First-principles data

| Compound | Space group | Case | Functional | Remark | CBM depth below vacuum [eV] |
|---|---|---|---|---|---|
| Rb2LiDyBr6 | Fm-3m, No. 225 | (1 1 0) face, top layer a half-occupied layer of Br, then Rb2LiDyBr2, from the bulk band edges | HSE | 4f levels left out | 2.39 |